Calculated properties

We ran DFT-HSE06 on sulfur on the indium site in In<sub>2</sub>GeS<sub>4</sub> (Pnma, no. 62) (site 4c at 0.07 0.25 0.1) and found that its trap level E<sub>t</sub> − E<sub>v</sub> (+/-) is 0.56 eV and its trap depth E<sub>c</sub> − E<sub>t</sub> (+/-) is 0.74 eV.

When zirconium replacing scandium in YScSe<sub>3</sub> (C2/m, no. 12) (site 2a at 0 0 0) is calculated with r2SCAN+rVV10 with HSE06 band edges, the trap level E<sub>t</sub> − E<sub>v</sub> (+/0) is 1.26 eV and the trap depth E<sub>c</sub> − E<sub>t</sub> (+/0) is 0.18 eV.